DFT results

Calculations on the point defect Lu(i)^{×} in LuPt2Si2 (P4/nmm) (pure-element reservoirs, 30-atom supercell) with DFT-r2SCAN (remark: doubtful) yield a defect formation enthalpy ΔH_f of 3.04 eV. With DFT-PBEsol, we obtain for the point defect V(Ba)^{×} (site 2 of 3) in Ba7Bi3O2 (I4/mmm) (pure-element reservoirs, 24-atom supercell) a defect formation enthalpy ΔH_f of 1.69 eV. With DFT-r2SCAN, we obtain for a neutral As-on-Al antisite (site 4 of 7) in InAl7P6As2 (Cm) (32-atom cell, from the pure elements) a defect formation enthalpy ΔH_f of 2.99 eV. With PET-OMat-S (machine-learned potential), we obtain for the point defect V(Cu)^{×} in LiCuAl2Se4 (I-42m) (pure-element reservoirs, 32-atom supercell) a defect formation enthalpy ΔH_f of 0.43 eV. Calculations on a neutral Rh-on-Sc antisite in Sc2Rh6B (Fm-3m) (36-atom cell, from the pure elements) with DFT-HSE06 (remark: doubtful: it includes the strain energy of another functional's geometry) yield a defect formation enthalpy ΔH_f of 4.55 eV. Calculations on the point defect V(Ba)^{×} (next to 2 Pt and 1 Rh) in Ba8RhPt3 (R-3m) (pure-element reservoirs, 24-atom supercell) with DFT-HSE06 (remark: doubtful: it includes the strain energy of another functional's geometry) yield a defect formation enthalpy ΔH_f of 2.55 eV. Calculations on the point defect Ti(Sn)^{×} in Ti4SnC2Se (P-6m2) (pure-element reservoirs, 32-atom supercell) with MACE-MPA-0 (machine-learned potential) yield a defect formation enthalpy ΔH_f of 1.02 eV. With DFT-r2SCAN, we obtain for a neutral Al-on-Au antisite (13-fold site) in SrMg2Au4Al (R-3m) (32-atom cell, from the pure elements) a defect formation enthalpy ΔH_f of 0.93 eV. Calculations on the point defect V(P)^{×} in FrNa2P (Pmmn) (pure-element reservoirs, 32-atom supercell) with DFT-HSE06 (remark: doubtful: it includes the strain energy of another functional's geometry) yield a defect formation enthalpy ΔH_f of 2.44 eV. Calculations on the point defect V(Fe)^{×} in monoclinic sodium hexafluoroferrate(III) (pure-element reservoirs, 40-atom supercell) with DFT-r2SCAN (remark: doubtful) yield a defect formation enthalpy ΔH_f of 11.87 eV. With MACE-MPA-0+D3(BJ) (machine-learned potential), we obtain for the point defect V(Ca)^{×} in dolomite-type CaB2SnO6 (pure-element reservoirs, 40-atom supercell) a defect formation enthalpy ΔH_f of 9.92 eV. Calculations on the point defect Hf(V)^{×} in a sheet of ordered Hf0.5Ti0.5VSe4 (pure-element reservoirs, 36-atom supercell) with DFT-PBEsol (remark: doubtful) yield a defect formation enthalpy ΔH_f of -1.75 eV. With DFT-r2SCAN, we obtain for a neutral Ir interstitial in Ca3Ir2Si4 (C2/m) (27-atom cell, from the pure elements) a defect formation enthalpy ΔH_f of 0.92 eV. With DFT-PBEsol, we obtain for the point defect V(Cu)^{×} in Li2Cu2TiS4 (I-42m) (pure-element reservoirs, 36-atom supercell) a defect formation enthalpy ΔH_f of 1.40 eV. With PET-OMat-S (machine-learned potential), we obtain for the point defect Te(Si)^{×} (4-fold site) in a sheet of disilicon tritelluride (in the silicon-rich limit, using a cell of 30 atoms) a defect formation enthalpy ΔH_f of 0.99 eV. Calculations on the point defect Au(Sn)^{×} (site 3 of 3) in AuCu6Sn5 (P-6m2) (pure-element reservoirs, 36-atom supercell) with DFT-r2SCAN yield a defect formation enthalpy ΔH_f of 0.43 eV. With PET-OMat-S (machine-learned potential), we obtain for a neutral Ge vacancy in Mg2FeRh4Ge (P4/mmm) (32-atom cell, from the pure elements) a defect formation enthalpy ΔH_f of 3.44 eV. With rMS-RPBEl, we obtain for the point defect Cu(Bi)^{×} in BaCuBiTe3 (P-1) (pure-element reservoirs, 36-atom supercell) (remark: doubtful: it includes the strain energy of another functional's geometry) a defect formation enthalpy ΔH_f of 1.17 eV. Calculations on the point defect O(i)^{×} in AlSeO4F (P-1) (pure-element reservoirs, 28-atom supercell) with WC (remark: doubtful: it includes the strain energy of another functional's geometry) yield a defect formation enthalpy ΔH_f of 2.16 eV. With DFT-r2SCAN, we obtain for a neutral B interstitial in Hf2Ta3VC6 (C2/m) (36-atom cell, from the pure elements) a defect formation enthalpy ΔH_f of 2.51 eV. Calculations on the point defect V(B)^{×} (4-fold site) in α-EuB3O6 (pure-element reservoirs, 40-atom supercell) with MACE-MPA-0 (machine-learned potential) yield a defect formation enthalpy ΔH_f of 9.36 eV. With PET-OMat-S (machine-learned potential), we obtain for the point defect V(Si)^{×} (next to 4 Ge) in Ge4Si3C3 (Cm) (pure-element reservoirs, 30-atom supercell) (remark: doubtful: the cell's symmetry or starting geometry may have kept it from a lower structure) a defect formation enthalpy ΔH_f of -0.88 eV. With PET-OMAD-S (machine-learned potential), we obtain for a neutral Bi-on-In antisite in In2BiTe (R-3m) (28-atom cell, from the pure elements) a defect formation enthalpy ΔH_f of -0.02 eV. With DFT-PBEsol, we obtain for a neutral Ge vacancy (next to 1 Si and 3 Sn) in Sn2GeSi2 (P1) (30-atom cell, from the pure elements) (remark: doubtful) a defect formation enthalpy ΔH_f of 1.81 eV. Calculations on the point defect Ti(i)^{×} in Ti9VSi6 (P312) (pure-element reservoirs, 32-atom supercell) with PET-OMAD-S (machine-learned potential) yield a defect formation enthalpy ΔH_f of 2.13 eV. Calculations on the point defect N(i)^{×} in VRh3 (P6_3/mmc) (in the vanadium-rich limit, using a cell of 24 atoms) with rev-vdW-DF2 (remark: doubtful: it includes the strain energy of another functional's geometry) yield a defect formation enthalpy ΔH_f of 1.09 eV. With DFT-PBEsol, we obtain for the point defect C(i)^{×} in BaCu2GaS4 (I-42m) (pure-element reservoirs, 32-atom supercell) a defect formation enthalpy ΔH_f of 2.83 eV. Calculations on the point defect As(Ni)^{×} in SrNi2As2O8 (R-3) (pure-element reservoirs, 52-atom supercell) with DFT-HSE06 (remark: doubtful: it includes the strain energy of another functional's geometry) yield a defect formation enthalpy ΔH_f of 5.84 eV. Calculations on the point defect Pd(Bi)^{×} (site 3 of 3) in Sr2Pd3AgBi4 (P-4m2) (pure-element reservoirs, 30-atom supercell) with DFT-r2SCAN yield a defect formation enthalpy ΔH_f of 1.45 eV. With DFT (LDA), we obtain for the point defect V(In)^{×} in Co3In2O8 (C2/m) (pure-element reservoirs, 26-atom supercell) (remark: doubtful: it includes the strain energy of another functional's geometry) a defect formation enthalpy ΔH_f of 5.32 eV. Calculations on a neutral Cr vacancy in Ti3CrN4 (R-3m) (32-atom cell, from the pure elements) with DFT-HSE06 (remark: doubtful: it includes the strain energy of another functional's geometry) yield a defect formation enthalpy ΔH_f of 1.41 eV. Calculations on the point defect O(i)^{×} in CaMgLa2 (P4mm) (pure-element reservoirs, 32-atom supercell) with MS0 (remark: doubtful: it includes the strain energy of another functional's geometry) yield a defect formation enthalpy ΔH_f of -5.58 eV.